According to r2SCAN+rVV10, CuWS2Se2 in P-3m1 has a volume per atom of 18.5 Å³ per atom.